DFT results

- W2HfVS8 (Pmm2): PBE+D3(BJ) volume 18 Å³ per atom
- rhombohedral BiNaS2 (R-3m), (0001) biaxial strain, ε_∥ = +1.6%, ε_⊥ = 0: r²SCAN+D3(BJ) (remark: doubtful) hole mass (harmonic mean over directions) 0.815 m_e
- cubic ZrSrO3, under an applied pressure of 2.5 GPa: PBE0@PBE calculated smallest direct gap 6.271 eV
- Sn2GeSiO8 (Pmmm): DFT (PBEsol) hole mass (harmonic mean over directions) 1.643 m_e
- Cu2Sc2S3Se (C2): PET-OMat-S (machine-learned potential) bulk modulus 67 GPa
- rhombohedral NbTaLi2O6 (R3), under an applied pressure of 4 GPa: MACE-MPA-0+D3(BJ) (machine-learned potential) volume 10 Å³ per atom
- tetragonal MgGeO2 (P4mm), under an applied pressure of 1 GPa: rev-vdW-DF2 electron effective mass 0.74 electron masses
- IrPtAl2 (P4/mmm): revTPSS density of states within about 0.2 eV of the Fermi level 0.236 states/eV per atom, mean Fermi velocity 8.759 10⁵ m/s